Calculated properties

reaction 7 Al(CH3CH(CH2)CH3)3(g) + ZrF4(g) → ZrAl3(s) + 4 Al(CH3CH(CH2)CH3)2F(g) + 13/2 CH3CH(CH3)CH3(g) + 13/2 CH3C(CH2)CH3(g)
functional: r²SCAN+rVV10//rev-vdW-DF2
remark: this method missed its lab check, putting depositions too far uphill
electronic reaction energy: -1.17 eV
reaction free energy with each gas at 1 bar (200 °C): -8.11 eV
reaction free energy with each gas at 1 bar (300 °C): -9.49 eV
reaction free energy with each gas at 1 bar (400 °C): -10.84 eV